First-principles data

- AgCdMnCl6 (space group P-31c): r2SCAN+U Mn–Cl nearest-neighbor distance 2.46 angstrom, Cd–Cl nearest-neighbor distance 2.63 angstrom, Ag–Cl nearest-neighbor distance 2.68 angstrom
- Cs3Tl2AgBr9 (space group P-3m1): r2SCAN+rVV10 ρλ figure of merit along the worst transport axis 139 ×10⁻¹⁶ Ω m²
- Ca3Au2Ga4 (space group C2/m): r2SCAN real part ε_1 of the complex permittivity for 633 nm light -5.1, imaginary dielectric function ε_2(633 nm) 24
- C8H2Cu2O6 (space group R-3): r2SCAN+rVV10 hole effective mass in the ab plane 1.6 m0, hole effective mass along [001] 7.6 m0
- AlB2-type niobium diboride (space group P6/mmm): r2SCAN imaginary part of the interband dielectric function at 0.5 eV 58, imaginary part of the interband dielectric function at 0.75 eV 33, imaginary part of the interband dielectric function at 1 eV 23, imaginary part of the interband dielectric function at 1.25 eV 19, imaginary part of the interband dielectric function at 1.5 eV 18, imaginary part of the interband dielectric function at 2 eV 19
- NaAgNpCl6 (space group P-31c): r2SCAN+rVV10 energy above the convex hull 3 meV per atom, cohesive energy (E_coh) 3.75 eV atom⁻¹, crystal density 4.11 g cm⁻³, SOC-corrected formation energy -1.850 eV atom⁻¹
- LaYPdCu (space group Amm2): r2SCAN main component V_zz of the EFG tensor at La -5.10 ×10²¹ V/m², asymmetry parameter of the electric field gradient at La 0.62, absolute value of the nuclear quadrupole coupling constant of lanthanum 25.4 MHz, La NQR frequency ν_NQR (highest line) 5.22 MHz, main component V_zz of the EFG tensor at Y 1.65 ×10²¹ V/m², asymmetry parameter of the electric field gradient at Y 0.46
- Zr3Rh9Sn3Si2 (space group P-62m): r2SCAN ρλ figure of merit along the worst transport axis 61.4 ×10⁻¹⁶ Ω m²
- NbMo3B4 (space group Amm2): r2SCAN G 204 GPa, elastic modulus (E) 501 GPa, Poisson ratio 0.23, crystal density 8.34 g cm⁻³, bulk modulus −V(∂P/∂V) 310 GPa, universal elastic anisotropy (A_U) 0.12
- Tl2PbBr2F2 (space group I4/mmm): HSE06 calculated minimum direct energy gap 3.77 eV, calculated E_gap with SO coupling 3.06 eV, calculated lowest direct bandgap including spin-orbit interaction 3.11 eV
- YbPd(CO3)2 (space group P-1): r2SCAN 5d orbital population per Yb atom (occupied states) 1.0, occupied Yb 5d band center relative to the Fermi level -6.43 eV, 4f orbital population per Yb atom (occupied states) 13.4, occupied Yb 4f band center relative to the Fermi level -1.37 eV, 4d orbital population per Pd atom (occupied states) 8.9, occupied Pd 4d band center relative to the Fermi level -1.59 eV
- hexagonal YPdAl (space group P-62m): r2SCAN hyperbolic bandwidth 0.00 eV, interband ε_2 averaged over 800–2500 nm 36